Calculated properties

## Re1 S1 Se1 (R3m)
LDA results
DOS near EF (about ±0.2 eV): 0.653 states/eV per atom
mean Fermi velocity ⟨vF⟩: 3.671 10⁵ m/s

## Hg1 Sr1 Te2 (R3̄m)
PET-MAD-S 1.6 (machine-learned potential) results
lowest zone-centre optic mode frequency (negative when imaginary): 48.69 1/cm